Task: estimate the PBEsol result for tetragonal ordered Hf₀.₂₅Ti₀.₂₅Zr₀.₅O₂ (I4̄2m) (+2.25% biaxial strain in the (001) plane, other dimensions held) (remark: without LO-TO splitting).
Answer: highest Γ-point phonon frequency 702 cm-1